First-principles data

- MoMg2SrN4 (Pmn2_1, no. 31), temp. 600 K: r²SCAN frequency below which heat is carried (50%) 56 cm-1, frequency below which heat is carried (90%) 213 cm-1
- CdK4P2 (R-3m, no. 166), temp. 300 K: r²SCAN+rVV10 frequency below which heat is carried (50%) 32 cm-1, frequency below which heat is carried (90%) 96 cm-1
- As2TeSe6 (C2/m), at 300 K: r²SCAN+rVV10 frequency below which heat is carried (50%) 36 cm-1, frequency below which heat is carried (90%) 86 cm-1
- Au4V (I4/m, no. 87), temp. 300 K: r²SCAN frequency below which heat is carried (50%) 42 cm-1, frequency below which heat is carried (90%) 92 cm-1
- InCoAgF6 (P-31c, no. 163), temp. 300 K: r²SCAN+U frequency below which heat is carried (50%) 40 cm-1, frequency below which heat is carried (90%) 172 cm-1
- HoSI (Pmmn, no. 59), temp. 300 K: r²SCAN+rVV10 frequency below which heat is carried (50%) 53 cm-1, frequency below which heat is carried (90%) 227 cm-1
- HoTeO3Cl (Pnma, no. 62), temp. 600 K: r²SCAN frequency below which heat is carried (50%) 42 cm-1, frequency below which heat is carried (90%) 197 cm-1
- Mg3MoN4 (Pmn21), at 300 K: r²SCAN frequency below which heat is carried (50%) 89 cm-1, frequency below which heat is carried (90%) 215 cm-1
- As2SeS2 (P2_1/c, no. 14), temp. 300 K: r²SCAN+rVV10 frequency below which heat is carried (50%) 31 cm-1, frequency below which heat is carried (90%) 104 cm-1
- PdO2 (R-3m), at 300 K: r²SCAN+rVV10 frequency below which heat is carried (50%) 136 cm-1, frequency below which heat is carried (90%) 245 cm-1
- CrPSe4 (C2/m, no. 12), temp. 300 K: r²SCAN+rVV10 frequency below which heat is carried (50%) 36 cm-1, frequency below which heat is carried (90%) 91 cm-1
- BiCrSnO6 (P42nm), at 600 K: r²SCAN+U frequency below which heat is carried (50%) 68 cm-1, frequency below which heat is carried (90%) 174 cm-1
- scheelite-type ZrGeO4, temp. 300 K: r²SCAN frequency below which heat is carried (50%) 96 cm-1, frequency below which heat is carried (90%) 264 cm-1
- AlGaBaTe4 (P4/nbm, no. 125), temp. 600 K: r²SCAN+rVV10 frequency below which heat is carried (50%) 27 cm-1, frequency below which heat is carried (90%) 81 cm-1
- LaSbO4 (C2/c, no. 15), temp. 300 K: r²SCAN frequency below which heat is carried (50%) 64 cm-1, frequency below which heat is carried (90%) 184 cm-1
- Ba2GeO4 (P2_1/c, no. 14), temp. 300 K: r²SCAN frequency below which heat is carried (50%) 39 cm-1, frequency below which heat is carried (90%) 337 cm-1
- TiPbO3 (P2_1/m, no. 11), temp. 300 K: r²SCAN frequency below which heat is carried (50%) 53 cm-1, frequency below which heat is carried (90%) 392 cm-1
- NaDyPd6O8 (Pm-3), at 600 K: r²SCAN frequency below which heat is carried (50%) 63 cm-1, frequency below which heat is carried (90%) 173 cm-1
- Pt2PdZnO6 (Cmmm, no. 65), temp. 600 K: r²SCAN frequency below which heat is carried (50%) 67 cm-1, frequency below which heat is carried (90%) 258 cm-1
- mazorite (Ba3P2O8), temp. 300 K: r²SCAN frequency below which heat is carried (50%) 47 cm-1, frequency below which heat is carried (90%) 165 cm-1
- BiInPt2Hf2 (I-42d, no. 122), temp. 300 K: r²SCAN frequency below which heat is carried (50%) 45 cm-1, frequency below which heat is carried (90%) 104 cm-1
- PtGeTe (P2_13, no. 198), temp. 600 K: r²SCAN frequency below which heat is carried (50%) 57 cm-1, frequency below which heat is carried (90%) 99 cm-1
- IrNiAgF6 (P-31c, no. 163), temp. 600 K: r²SCAN+U frequency below which heat is carried (50%) 46 cm-1, frequency below which heat is carried (90%) 146 cm-1
- Y3Ga3Cr2O12 (Ia-3d), at 600 K: r²SCAN+U frequency below which heat is carried (50%) 55 cm-1, frequency below which heat is carried (90%) 133 cm-1
- PtBaH4 (Immm, no. 71), temp. 300 K: r²SCAN frequency below which heat is carried (50%) 52 cm-1, frequency below which heat is carried (90%) 89 cm-1
- WMnO4 (P2/c, no. 13), temp. 300 K: r²SCAN+U frequency below which heat is carried (50%) 66 cm-1, frequency below which heat is carried (90%) 280 cm-1
- ZrSmF7 (P2_1/c, no. 14), temp. 300 K: r²SCAN frequency below which heat is carried (50%) 38 cm-1, frequency below which heat is carried (90%) 115 cm-1
- Hf2Se3S (P-3m1, no. 164), temp. 600 K: r²SCAN+rVV10 frequency below which heat is carried (50%) 31 cm-1, frequency below which heat is carried (90%) 93 cm-1
- Pr4Na5Ge4O16F (I-4, no. 82), temp. 300 K: r²SCAN frequency below which heat is carried (50%) 39 cm-1, frequency below which heat is carried (90%) 196 cm-1
- CaSeO3 (Pnma), at 600 K: r²SCAN frequency below which heat is carried (50%) 69 cm-1, frequency below which heat is carried (90%) 186 cm-1
- ZnY2O4 (C2/m, no. 12), temp. 300 K: r²SCAN frequency below which heat is carried (50%) 97 cm-1, frequency below which heat is carried (90%) 335 cm-1
- WMgYNaO6 (P2_1, no. 4), temp. 600 K: r²SCAN frequency below which heat is carried (50%) 59 cm-1, frequency below which heat is carried (90%) 167 cm-1